Simulation summary

CoSc₃P₂ [#62]
functional: PBEsol+DMFT at 600 K with a fixed double counting, paramagnetic
paramagnet's gap by DMFT: 0.0 eV
mass enhancement by DMFT: 1.06
electronic heat capacity coefficient γ by DMFT, per formula unit: 7.3 mJ/(mol K²)
instantaneous local moment by DMFT: 1.371 μB
lasting local moment by DMFT: 0.07 μB

Th2TiAl3 [R-3m]
functional: r2SCAN
volume: 21.8 Å³/atom

Ba₂O₃H₂ [#12], (201̄) surface
functional: r2SCAN
ionization energy: 4.01 eV

SnBeAg₂Te₄ [#121]
functional: HSEsol
volume: 29.2 Å³/atom

CoBa₂Ge₂O₇ [#15]
functional: r2SCAN+U
formation energy: -2.38 eV/atom

SrRbCl₃ [#221]
functional: HSE06
calculated least direct gap: 6.17 eV

Ru₂O₅ [#15], u: 3.3, j: 0.33, bands: r2scan, kelvin: 600
functional: r2SCAN+DMFT on the frontier bands at 600 K with U = 3.3 eV and J = 0.33 eV, paramagnetic
paramagnet's lasting local moment along one axis by DMFT on the frontier bands: 2.8 μB

K₃SbO₄ [#13]
functional: r2SCAN
net magnetic moment: 0.00 μB/atom